Simulation summary

An O atom (bonded to 3 In and 1 Ga at 2.01 to 2.35 Å) in amorphous InGaZnO$_{4}$ generated with a cooling rate of 3 K/ps (melt-quench model no. 5, without defects) was studied in r2SCAN meta-GGA (remark: such values missed their lab check; a learned potential made the glass), where its quadrupole coupling C_Q of ¹⁷O equals -2.22 MHz and its field-gradient asymmetry η equals 0.84.